Formula  Case  Theory  Remark  C_Q(¹¹⁵In) [MHz]
amorphous oxide with a metal composition of In:Ga:Zn = 3:2:1  In atom (bonded to 4 O at 2.06 to 2.10 Å), defect-free, melt-quenched sample 2  LAK on r2SCAN geometries  such values missed their lab check, which had only other elements; a learned potential made the glass  238